Computed values

Crystal, Symmetry, Case, Theory, Energy measured from that of the Imm2 ordering with an unlike-pair fraction of 29% [meV per atom]
orthorhombic In7P5As2, Imm2, "Imm2 ordering, 48% unlike pairs", PBE+D3, -0.624